Calculations on Zn$_\text{Co}$ in B$_2$CoNb (space group Pnma) (substitution level 1/8) with DFT-HSE06 yield a density of states within about 0.4 eV of the Fermi level of 0.295 states/eV per atom. With r2SCAN+SOC, we obtain for neutral Ta$_\text{Ti}$ (site 2 of 3) in NbRu$_6$Ta$_2$Ti$_3$ (space group I4mm) (supercell size: 24 atoms) a density of states within about 0.4 eV of the Fermi level of 1.099 states/eV per atom. With DFT (LDA), we obtain for neutral Sn$_\text{Zr}$ (4-fold site) in AuSn$_2$Zr$_6$ (space group P31m) (supercell size: 27 atoms) a density of states within about 0.4 eV of the Fermi level of 0.904 states/eV per atom. With rev-vdW-DF2, we obtain for Pb$_\text{Al}$ in cubic Laves phase lanthanum dialuminide (substitution level 1/32) a density of states within about 0.4 eV of the Fermi level of 0.584 states/eV per atom. With DFT-r2SCAN, we obtain for Zr$_2$C (dizirconium carbide) (space group P-3m1) a density of states within about 0.4 eV of the Fermi level of 0.733 states/eV per atom. Calculations on Ag$_4$Cu$_{10}$NiPt (space group Pm) with BLYP yield a density of states within about 0.4 eV of the Fermi level of 0.384 states/eV per atom. Calculations on Y$_\text{Hf}$ (14-fold site) in Al$_3$Hf$_4$ (space group P6/mmm) (6.25% Y doping, +3% biaxial strain in the (0001) plane) with WC yield a density of states within about 0.4 eV of the Fermi level of 0.531 states/eV per atom. Calculations on Ir substituting for Si in YSi2 (space group P6/mmm) (1 in 24) with v2-sregTM yield a density of states within about 0.4 eV of the Fermi level of 0.456 states/eV per atom. Calculations on Al$_6$CrHf (space group P4/mmm) with r2SCAN+SOC yield a density of states within about 0.4 eV of the Fermi level of 0.316 states/eV per atom, a largest spin moment on one atom of 2.922 μB and a largest orbital moment on one atom, in size of 0.004 μB. Calculations on Ga$_\text{Ge}$ (9-fold site) in Ge$_4$Ni$_6$Sc (space group P-6m2) (substitution level 1/12) with DFT-HSE06 yield a density of states within about 0.4 eV of the Fermi level of 0.347 states/eV per atom. With DFT-HSE06, we obtain for Cu$_\text{In}$ in D019 InTi$_3$ (space group P6$_3$/mmc) (x_Cu = 16.7%) a density of states within about 0.4 eV of the Fermi level of 0.802 states/eV per atom. Calculations on CeNi2Si2 (space group I4/mmm) with DFT-PBEsol yield a density of states within about 0.4 eV of the Fermi level of 1.649 states/eV per atom.